{"compound": "GaAl4As4Sb", "space_group": "Imm2, no. 44", "system": "+1.5% biaxial strain in the (001) plane, other dimensions held", "method": "DFT-PBEsol", "electron effective mass [electron masses]": 0.09}
{"compound": "Sr2YO3", "space_group": "P-3m1, no. 164", "system": "P3m1 order with 17% unlike pairs", "method": "DFT-r2SCAN", "volume [Å³ per atom]": 15.8}
{"compound": "Ag2PdSe2", "space_group": "Immm, no. 71", "method": "DFT-r2SCAN", "volume [Å³ per atom]": 19.8}
{"compound": "C6H16B2Cl4N2", "space_group": "P-1", "method": "HSE06+BSE", "binding energy of the lowest direct exciton [eV]": 1.684, "energy of the lowest bright exciton [eV]": 6.228, "refractive index at 589 nm with excitons": 1.716}
{"compound": "B6NAs5", "space_group": "Pmm2, no. 25", "method": "GFN1-xTB (tight binding)", "electron effective mass [electron masses]": 0.38}
{"compound": "GaAl5SbAs5", "space_group": "Pmm2, no. 25", "method": "DFT-HSE06", "calculated smallest direct gap [eV]": 1.667}
{"compound": "InCuAl2O4", "space_group": "P-6m2, no. 187", "method": "PET-MAD-S 1.6 (machine-learned potential)", "volume [Å³ per atom]": 10.9}
{"compound": "Ta6O", "space_group": "C2/m, no. 12", "system": "at 3 GPa", "method": "DFT-r2SCAN", "volume [Å³ per atom]": 16.1}